DFT results

1. rutile TiO2 [P42/mnm], gap: HSE06, wavelength: 589, thickness: 500: an independent-particle absorption spectrum (r2SCAN+rVV10, shifted to HSE06's gap) theoretical blueshift of the optical absorption onset from the electronic band gap 0.51 eV, variation of the optical absorption onset with polarisation 0.05 eV, linear absorption coefficient at a wavelength of 589 nm 0.00 per μm, theoretical maximum solar cell efficiency for a film 500 nm thick 0.3 %, real part of the complex refractive index at 589 nm 2.57, birefringence value (Δn) at λ = 589 nm 0.193 [observed: refractive index = 2.903 (rutile, at 589 nm, higher of two principal indices), size of the birefringence = 0.287 (rutile, at 589 nm)]
2. cubic zirconium oxysulfide: r²SCAN theoretical blueshift of the optical absorption onset from the electronic band gap 0.65 eV
3. Cu2BaS2 [I4/mmm, no. 139], gap: HSE06, wavelength: 589, thickness: 500: an independent-particle absorption spectrum (r2SCAN, shifted to HSE06's gap) theoretical blueshift of the optical absorption onset from the electronic band gap 0.00 eV, real part of the complex refractive index at 589 nm 2.87, birefringence value (Δn) at λ = 589 nm 0.365
4. silicon diselenide [I-42d, no. 122], gap: HSE06, wavelength: 589, thickness: 500: an independent-particle absorption spectrum (r2SCAN+rVV10, shifted to HSE06's gap) theoretical blueshift of the optical absorption onset from the electronic band gap 0.36 eV, variation of the optical absorption onset with polarisation 0.23 eV, linear absorption coefficient at a wavelength of 589 nm 0.00 per μm, theoretical maximum solar cell efficiency for a film 500 nm thick 0.9 %, real part of the complex refractive index at 589 nm 2.64, birefringence value (Δn) at λ = 589 nm 0.086